Computed values

Ta₁₁TcGe₂₄ [C222] by DFT (r2SCAN) → D_calc 11.11 g/cm³, ΔE vs. competing phases 46 meV atom⁻¹, cohesion energy 5.37 eV atom⁻¹, DOS(E_F) 0.32 per eV per atom
Li₂WO₄ [Fd3̄m] by DFT (r2SCAN) → D_calc 5.78 g/cm³, ΔE vs. competing phases 19 meV atom⁻¹, cohesion energy 5.62 eV atom⁻¹
H₂TeO₄ [P2₁/c] by r2SCAN+D4 → D_calc 4.92 g/cm³
K₃AgSe [Pnma] by r2SCAN+rVV10 → D_calc 2.41 g/cm³, ΔE vs. competing phases 190 meV atom⁻¹, cohesion energy 2.31 eV atom⁻¹
Zn₁₇Ti₁₅N₃₂ [P1] by DFT (r2SCAN) → D_calc 4.94 g/cm³, ΔE vs. competing phases 45 meV atom⁻¹, cohesion energy 4.84 eV atom⁻¹, DOS(E_F) 0.13 per eV per atom
AgMg₈Cd₇Te₁₆ [Pm] by DFT (r2SCAN) → D_calc 4.73 g/cm³, ΔE vs. competing phases 29 meV atom⁻¹, cohesion energy 2.64 eV atom⁻¹, DOS(E_F) 0.26 per eV per atom
Ba₃ZnO₄ [R3̄c] by DFT (r2SCAN) → D_calc 6.03 g/cm³, ΔE vs. competing phases 27 meV atom⁻¹, cohesion energy 4.87 eV atom⁻¹
MgCu₄Sn [F4̄3m] by DFT (r2SCAN) → D_calc 7.73 g/cm³, ΔE vs. competing phases -23 meV atom⁻¹, cohesion energy 3.54 eV atom⁻¹, DOS(E_F) 0.14 per eV per atom